Computed values

Compound & Symmetry & System & Functional & Remark & Result \\
\hline
Mo5Si3 & I4/mcm, tetragonal & carbon displaced off-center from the molybdenum lattice site, Mo at the 16k position & r2SCAN + defect scattering theory & not checked against measurements & residual resistivity in the dilute limit (averaged over directions) 47.9 μΩ cm per at.%; residual resistivity in the dilute limit (along a) 47.0 μΩ cm per at.%; residual resistivity in the dilute limit (along c) 49.6 μΩ cm per at.% \\
one bromine atom incorporated on the titanium sublattice of C54-type TiSi2 at 4.7 Å below the silicon-terminated (111) face & - & lattice parameters a < b < c, Br moves off the lattice site on relaxation & BEEF-vdW on rescaled rev-vdW-DF2 geometries & the same calculation in rev-vdW-DF2 missed its lab check on pure metals; the clean surface is partly reconstructed & substitution energy (Br taken from gaseous HBr minus ½ H2, Ti returned to solid Ti) 6.39 eV \\